| formula | symmetry | system | functional | remark | result |
|---|---|---|---|---|---|
| oxidation of the Ge–H bond in the SiGe cluster model Ge(GeH₃)₂(SiH₃)–H by H₂O₂ in aqueous solution | - | etchant conc. 1 M, single-step oxidation, 3 added explicit H₂O | LC-ωPBE-D3(BJ)/SMD//B3LYP-D4 | this method missed its lab check | Gibbs energy change ΔG for forming the prereaction complex from the separated reactants at 25 °C 24.8 kJ mol⁻¹; ΔG‡ vs separated reactants (Ge–O and H–O formation, Ge–H and O–O cleavage, transfer of 4 H, 25 °C) 178.1 kJ mol⁻¹; ΔG of the product complex vs. separated reactants (25 °C) -330.8 kJ mol⁻¹ |
| single vanadium atom on free-standing graphene with a divacancy whose 4 rim atoms alternate N, O, N, ... | - | - | HSE06+rVV10 on r²SCAN+rVV10 geometries | not checked against measurements; leaving the opening costs more | ΔE‡ for passage through the sheet, relative to the landing site 0.08 eV |
| rutile titanium dioxide | P4₂/mnm | substitutional Fe on the Ti site, charge 0, spin 2, about D2h symmetry, nucleus: Ti with 6 O at 1.93 to 1.99 Å, 2.9 Å from the atom with the most spin, mean of 2 alike | PBEsol on HSE06 geometries | - | net unpaired spin inside the atomic Voronoi polyhedron 0.024 electrons |
| amorphous Y2O3 on amorphous SiO2 | - | O atom (bonded to 4 Y at 2.21 to 2.25 Å; 1.3 Å into the amorphous Y2O3 from the interface) in a stack | HSE06 hybrid DFT | one small model of the interface | IAO atomic charge of oxygen in the electronic ground state -0.76 e |
| the gas-phase dissociative electron attachment e⁻ + Ti(SiMe3)Cl3 → Ti(SiMe3)Cl2⁻ + Cl | - | - | ωB97M-V//ωB97X-D3(BJ) | not checked against measurements | thermodynamic threshold energy at 0 K 2.37 eV |
| bare (100)-oriented silicon surface with asymmetric dimers in a primitive (2×2) pattern | - | C atom (bonded to 2 H, C and S) of intact adsorbed BuSH, adsorbate coverage of 0.85 per nm² | r²SCAN+rVV10 | - | interatomic distance between bonded C and H atoms 1.09 angstrom; carbon–carbon bond length 1.52 angstrom; interatomic distance between bonded C and S atoms 1.83 angstrom; vertical distance above the highest heavy atom of the adsorbate-free surface 1.7 angstrom |
| Si0.5Ge0.5(100)-(2×1), with one Cl on each dimer atom | - | etch step (*Ge)(*GeCl)(*Si)SiCl → the surface without it + SiCl2(g) (SiCl2 leaving, with its neighbour's Cl), 1.22 nm² cell | RPBE//r²SCAN+rVV10 | not checked against measurements; one random arrangement of the alloy | ΔE of reaction to fully separated products, at the best site located 2.78 eV |
| the reactant complex of the gas-phase oxidative addition Ru(chd)(CO)2 + Si2H6 → Ru(SiH3)2(chd)(CO)2 | - | singlet; chd: 1,3-cyclohexadiene | ωB97M-V//ωB97X-D3(BJ) | not checked against measurements | enthalpy relative to the separated reactants at 298 K -119.1 kJ mol⁻¹ |
| gas-phase dissociative electron attachment e⁻ + Ir(NMe2)2 → Ir(NMe2)⁻ + NMe2 | - | - | PBE0-D3(BJ)//ωB97X-D3(BJ) | not checked against measurements | thermodynamic threshold energy at 0 K 2.52 eV |
| hexafluoroacetylacetone (enol) adsorbed on bare monoclinic WO3(001) | - | adsorbed as the whole molecule, 0.92 per square nanometre | r²SCAN+rVV10 | - | adsorbate net charge from Bader analysis 0.01 e; change in vacuum level on adsorption -0.48 eV |
| compacted amorphous SiO₂ | - | one CH4 molecule | transition-state theory on r²SCAN on r²SCAN+rVV10 geometries | not checked against measurements; the glass is a bond-switching model; uncertain by an order of magnitude or more; a real film may be far more permeable | log10 of the permeability coefficient in mol/(m·s·Pa) at infinite dilution and 25 °C, median over 5 simulation cells -68.2; log10 of the permeability coefficient in mol/(m·s·Pa) at infinite dilution and 200 °C, median over 5 simulation cells -48.8; log10 of the permeability coefficient in mol/(m·s·Pa) at infinite dilution and 400 °C, median over 5 simulation cells -39.0; log10 of the permeability coefficient in mol/(m·s·Pa) at infinite dilution and 900 °C, median over 5 simulation cells -28.9 |
| gaseous InCl2(OSiMe3) | - | name: dichloro(trimethylsiloxo)indium | r²SCAN-D4//ωB97X-D3(BJ) | not checked against measurements | IE_v 9.60 eV; adiabatic ionization potential 8.87 eV; electron affinity at the fixed neutral geometry 0.95 eV; EA_adiab 2.36 eV; negative-ion vertical detachment energy 3.48 eV |
| freestanding Hf₀.₅Zr₀.₅O₂ membrane with (111) faces and 5 cation layers, derived from the polar oIII polymorph (Pca2_1) | - | polar c axis, layer-by-layer Hf/Zr ordering, 3 adsorbed H₂O per face per 45 Å² surface unit cell | one-shot HSE06 on r²SCAN+rVV10 orbitals and geometries | this method missed its lab check; sensitive to the arrangement of H; the k-mesh can miss a band edge | ionisation energy from the bulk band edge (polarisation's positive face) 6.42 eV; ionisation energy from the bulk band edge (polarisation's negative face) 8.21 eV |
| a-InGaZnO₄ | - | O atom (neighbours Ga at 1.83 Å (which has 4 O), Zn at 1.95 Å (5 O), Zn at 1.98 Å (4 O)), quenched structure 8 without defects, reorganized into a lower-energy form, spectrum broadened by 1 eV, energy scale aligned using the measured ZnO peak | LAK with a full core hole on r²SCAN geometries | such values missed their lab check; a learned potential made the glass | E_onset (O K-edge, σ = 0.25 Mb) 531.99 eV; center of mass of the O K-edge XAS spectrum between 528 and 548 eV 538.54 eV; energy of the 1st of 3 peaks in the oxygen K-edge X-ray absorption spectrum 535.4 eV; O K-edge XAS peak position (peak 2 of 3) 540.2 eV; energy of the 3rd of 3 peaks in the O K-edge XAS spectrum 543.5 eV |
| gaseous Sb4 | - | name: tetraantimony | ωB97X-D3(BJ) | - | zero-point energy 0.077 eV |
| SnO₂ (tetragonal, P42/mnm) with 2.08% Se occupancy of the O site (1.1×10²¹ cm⁻³) | - | periodic array of neutral dopants, at the undoped r2SCAN lattice, site symmetry m, no spin-orbit coupling | HSE06 on r²SCAN geometries | not checked against measurements | calculated undoped host band gap 2.828 eV |
| bare RuAl(110) | - | C atom (bonded to 3 H and N; one of 2 alike) of intact adsorbed SiMe3(NMe2), coverage 1.00 per nm² | PBEsol ΔSCF on r²SCAN+rVV10 geometries | its lab check passed, but had no case like this | C 1s XPS peak position on a Fermi-referenced binding-energy scale calibrated with one measured line 285.62 eV |
| amorphous In-Ga-Zn oxide (In:Ga:Zn = 5:1:6) | - | Ga atom (neighbours O at 1.79, 1.84, 1.85 and 1.90 Å; nearest metal Zn at 2.79 Å), defect-free, quenched sample 2 | r²SCAN ΔSCF | not checked against measurements; a learned potential made the glass | EB(Ga 2p) − ⟨EB(Ga 2p, defect-free film)⟩ -0.14 eV |
| 3-atom platinum nucleus on the clean monoclinic HfO₂(-111) surface | - | lowest-energy 2D structure, lying flat | r²SCAN+rVV10 | - | minimum Pt-Pt interatomic distance in the cluster 2.44 angstrom; shortest distance to a surface O atom 2.11 angstrom; Bader net charge on the supported cluster (positive = electron-deficient) -0.14 e; total Hirshfeld spin moment of the cluster 0.0 Bohr magnetons; metal–support adhesion energy of the whole cluster, with the free cluster held in its adsorbed shape (positive if bound) 4.87 eV |
| reaction MoO(OH)I₂* + H* → MoOI₂* + H₂O* on the Mo(111) surface | - | - | rev-vdW-DF2 | this method missed its lab check; the barrier may be far too high, as the path may not begin at the reactant's lowest pose; probably too high; only an estimate, as no saddle converged | activation barrier from reactants adsorbed at infinite separation 2.48 eV |
| fluorine substituting for oxygen in amorphous Ga₂O₃ | - | at the oxygen site whose three bonds to gallium measured 1.83, 1.93 and 1.95 Å before defect formation | r2SCAN meta-GGA | a learned potential made the glass; not checked against measurements; one site in one model | (-1/+1) CTL below the CBM -0.61 eV |
| As_Rh in RhSi(011) (structure type MnP, Si termination, depth 0.5 Å) | - | arsenic atom shifts off its nominal site on relaxing, crystal axes b < a < c | RPBE on rescaled rev-vdW-DF2 geometries | the same calculation in rev-vdW-DF2 missed its lab check on pure metals; metastable, as the impurity lies lower away from the site; reference state: a whole plane shifted sideways, so it may depend on the slab's size | ΔE_seg (this site minus the equivalent site at 3.3 Å depth) -1.36 eV |
| Ge(110) with H termination away from the reaction site | - | reaction SnH4(g) → SnH3* + H* (dissociative adsorption) at two bonded surface atoms (bare Ge and bare Ge), in-plane supercell area 1.36 nm² | rev-vdW-DF2//r²SCAN+rVV10 | r2SCAN+rVV10 missed its lab check on barriers | activation barrier relative to the adsorbed state 0.44 eV; relative energy of the transition state (zero = separated reactants) 0.07 eV; barrier for the reverse reaction 1.64 eV; energetic span of the reaction path (largest rise from any state to a later one) 0.44 eV |
| β-Si₃N₄(0001) surface with 6.0 NH₂ and 6.0 NH groups per nm² | - | etch step (*N)2SiF2 + Cl2(g) → (*N)SiClF2 + *NCl (Cl2 breaking the Si-N back bond; once the site has reacted with 1 HF; the site also has a dative bond to *NH2), 1.50 nm² slab cell | transition-state theory on HSE06-D3(BJ)//r²SCAN+rVV10 | r2SCAN+rVV10 missed its lab check on barriers; a higher saddle may lie on the way; a lower path may exist | log10 of the rate in s⁻¹ at which a free site reacts over the barrier with the gas at 1 Torr, 25 °C -16.5; log10 of the rate in s⁻¹ at which a free site reacts over the barrier with the gas at 1 Torr, 250 °C -8.5; log10 of the rate in s⁻¹ at which a free site reacts over the barrier with the gas at 1 Torr, 600 °C -4.1; log10 of the rate constant (s⁻¹) from the adsorbed state at 25 °C -12.4; log10 of the rate constant (s⁻¹) from the adsorbed state at 250 °C -1.8; log10 of the rate constant (s⁻¹) from the adsorbed state at 600 °C 4.0 |